Q: What does DFT-PBEsol give for Ge4Ni2PdPt (Pm, #6)?
A: The mean atomic volume is 14.7 Å³ per atom.

Task: estimate the HSE06@PBE result for Al4B3P7 (Cm, #8) (+1% biaxial strain in the (001) plane, other dimensions held).
Answer: computed electronic band gap 1.65 eV

Task: estimate the DFT-PBE result for ordered Ta0.75Nb0.25Co2 (R3m, #160) (spins ferromagnetic).
Answer: cell parameter a 4.752 Å, lattice parameter c 23.28 Å, mass density 12.12 g/cm^3 and average nearest-neighbor distance 2.504 Å

Q: What does DFT-PBEsol give for LaO4ScSr (I4mm, #107)?
A: The mass density is 5.577 g/cm^3, the average nearest-neighbor distance is 2.134 Å, the cell parameter a is 4.003 Å, the lattice parameter c is 12.47 Å and the mean first-shell distance ⟨R⟩ for the Sr site is 2.326 Å.

Q: What does PET-MAD-S 1.6 (machine-learned potential) give for breithauptite (NiSb) (+2% biaxial strain in the (0001) plane, other dimensions held)?
A: The lowest zone-centre optic mode frequency (negative when imaginary) is 112.8 cm-1.

Q: What does DFT (r2SCAN) give for C4Hf2WZr (C2/m, #12) (-1.5% biaxial strain in the (100) plane)?
A: The average DOS within approximately ±0.2 eV of the Fermi level is 0.274 states/eV per atom, the energy relative to the unstrained structure is 10.14 meV per atom and the average of the two in-plane principal stresses (tension taken as positive) is -9.245 GPa.

Q: What does PET-OMAD-S (machine-learned potential) give for GePt3S4 (Pmmm, #47) (remark: without LO-TO splitting)?
A: The highest Γ-point phonon frequency is 448 cm-1.

Task: estimate the LDA+U result for O3PbV (P4mm, #99) (spins ferromagnetic).
Answer: largest local spin magnetic moment μ_spin 0.995 μB

Q: What does DFT-PBEsol give for Cu2SnSiO6 (R3)?
A: The largest local spin magnetic moment μ_spin is 0.655 μB.

Task: estimate the PBE+D3(BJ) result for Pt2Se6Zr (P-3m1, #164) (-1% uniaxial strain along [1-100]).
Answer: cell parameter a 3.717 Å, lattice parameter c 15.95 Å, mass density 8.258 g/cm^3, average nearest-neighbor distance 2.568 Å, minimum distance from Se to its nearest neighbors 2.506 Å and distance from Se to its farthest first-shell neighbor 2.693 Å

Q: What does HSE06@PBE give for CSi (Amm2, #38)?
A: The computed electronic band gap is 1.11 eV.
Measurements on CSi (4H, P63mc) find a band gap of 3.23 eV (300 K).

Q: What does DFT-PBEsol give for Ga2NP (P-4m2, #115)?
A: The mean atomic volume is 15.4 Å³ per atom.